First-principles data

We ran r²SCAN+rVV10 on Pb5SnS4Se2 (#164) (biaxially strained by +1.2% in the (11-20) plane) and found that its E(ε) − E(0) is 2.530 meV per atom and its mean in-plane stress (negative in compression) is 1.241 GPa.